Simulation summary

Crystal & Space group & Method & Largest longitudinal piezoelectric stress constant [C/m²] & Maximum longitudinal piezoelectric strain coefficient [pC/N] & Largest shear piezoelectric modulus d [pC/N] & Hydrostatic charge coefficient d$_{h}$ (absolute value) [pC/N] & Longitudinal piezoelectric g constant maximised over direction [mV m/N] & Highest electromechanical coupling constant K² (thickness mode) [%] \\
\hline
monoclinic gallium sesquisulfide & - & r2SCAN meta-GGA & 0.17 & 3.2 & 7.0 & 3.7 & 43.2 & 0.5 \\
MoSe$_{6}$Te$_{2}$W$_{3}$ & P$\bar{6}$m2 & r²SCAN+rVV10 and r²SCAN & 0.09 & 0.6 & 1.2 & 0.0 & 4.1 & 0.0 \\